## trigonal Bi2Ca2O7(10-10) surface (P3121)
DFT-r2SCAN results
VBM depth below vacuum: 5.29 eV

## orthorhombic Zn5Ag5Sr2(001) surface (Pmmm)
DFT-r2SCAN results
surface energy γ: 0.75 J m⁻²

## 10H-carborundum (P3m1)
DFT-HSE06 results
calculated bandgap energy: 3.26 eV
experiment: SiC (phase not stated): band gap = 3.26 eV

## monoclinic Be4Zn2SeS5 (Cm)
DFT-HSE06 results
p-type Fermi surface complexity factor calculated with the HSE06 hybrid functional: 1.7
hole mass mh along the lowest-mass direction with the HSE06 hybrid functional: 0.26 m0
largest principal hole effective mass (HSE06): 3.32 m0
minimum vertical separation between the two highest valence bands near the VBM (HSE06): 0.11 eV
assured p-type complexity factor at the HSE06 level: 1.7
assured hole DOS mass mdh calculated with the HSE06 hybrid functional: 0.79 m0

## triclinic Al7Ga6MoSb6As7O (P1)
r²SCAN+rVV10 results
calculated bandgap energy: 0.15 eV

## tetragonal SnAlPd4Y2 (P4/mmm)
DFT-PBEsol results
G-modulus: 17 GPa
Young's modulus: 48 GPa

## rhombohedral GaTi4C2 (R-3m)
DFT-r2SCAN results
G-modulus: 42 GPa
Young's modulus: 112 GPa

## tetragonal AlBe2AgTe4 (I-42m)
r²SCAN+rVV10 results
formation energy: -0.39 eV per atom